First-principles data

DFT (PBEsol) predicts that a (111)-oriented slab of gold (around 12 angstroms thick, outermost gold swapped out for aluminum) has an average nearest-neighbor distance of 2.773 Å and a substituent–host nearest-neighbor distance in the film of 2.741 Å.

DFT (PBE) predicts that an ordered Ga$_{0.5}$Al$_{0.5}$N(010) slab [Pmc2$_{1}$] (film thickness 5.5 Å) has an average nearest-neighbor distance of 1.849 Å, a film thickness (nucleus to nucleus) of 3.505 Å and a shortest interatomic contact of 1.834 Å.